Calculated properties

Ga on As's site near the interface of Al2O3 on As-terminated GaAs(001), 9.4 Å into the GaAs from interface 2, the lower As-terminated (001) face of GaAs against Al2O3, at a site bonded to 4 Ga; HSE06 (remark: one site in one model; this method missed its lab check); 69Ga isotropic hyperfine interaction at the main spin-bearing atom, charge state +1 -98.8 MHz